First-principles data

When MgAgP (P4/nmm) is calculated with HSE06, the stiffness matrix element C44 is 41.63 GPa, the Poisson's ratio (Voigt–Reuss–Hill average) is 0.303, the polycrystalline longitudinal elastic wave velocity vl is 5.114 km s⁻¹, the shear sound speed (polycrystalline) is 2.718 km s⁻¹ and the θD^el is 346.9 K.
We ran PET-OMat-S (machine-learned potential) on ScCuOSe (P4/nmm) and found that its stiffness matrix element C44 is 13.61 GPa, its Poisson's ratio (Voigt–Reuss–Hill average) is 0.343, its polycrystalline longitudinal elastic wave velocity vl is 4.764 km s⁻¹, its shear sound speed (polycrystalline) is 2.328 km s⁻¹ and its θD^el is 315.3 K.
When LaGe2NbO8 (I-4m2) is calculated with PET-OMat-S (machine-learned potential), the stiffness matrix element C44 is 47.47 GPa, the Poisson's ratio (Voigt–Reuss–Hill average) is 0.339, the polycrystalline longitudinal elastic wave velocity vl is 6.653 km s⁻¹, the shear sound speed (polycrystalline) is 3.281 km s⁻¹ and the θD^el is 465.0 K.
When YIrP (#189) is calculated with PET-OMat-S (machine-learned potential), the stiffness matrix element C44 is 60.88 GPa, the Poisson's ratio (Voigt–Reuss–Hill average) is 0.327, the polycrystalline longitudinal elastic wave velocity vl is 4.828 km s⁻¹, the shear sound speed (polycrystalline) is 2.449 km s⁻¹ and the θD^el is 316.7 K.
We ran SevenNet-l3i5 (machine-learned potential) on BaPtGa (P63/mmc) and found that its stiffness matrix element C44 is 14.00 GPa, its Poisson's ratio (Voigt–Reuss–Hill average) is 0.408, its polycrystalline longitudinal elastic wave velocity vl is 2.828 km s⁻¹, its shear sound speed (polycrystalline) is 1.116 km s⁻¹ and its θD^el is 124.5 K.
When ZrHfZn (I4mm) is calculated with PET-MAD-S 1.6 (machine-learned potential), the stiffness matrix element C44 is 76.99 GPa, the Poisson's ratio (Voigt–Reuss–Hill average) is 0.352, the polycrystalline longitudinal elastic wave velocity vl is 3.877 km s⁻¹, the shear sound speed (polycrystalline) is 1.853 km s⁻¹ and the θD^el is 229.1 K.
We ran r²SCAN on BiInSe2 (#166) and found that its stiffness matrix element C44 is 32.02 GPa, its Poisson's ratio (Voigt–Reuss–Hill average) is 0.253, its polycrystalline longitudinal elastic wave velocity vl is 3.096 km s⁻¹, its shear sound speed (polycrystalline) is 1.780 km s⁻¹ and its θD^el is 192.2 K.
We ran SG4 on PtAlSi (#216) and found that its stiffness matrix element C44 is 52.94 GPa, its Poisson's ratio (Voigt–Reuss–Hill average) is 0.390, its polycrystalline longitudinal elastic wave velocity vl is 5.019 km s⁻¹, its shear sound speed (polycrystalline) is 2.135 km s⁻¹ and its θD^el is 284.4 K.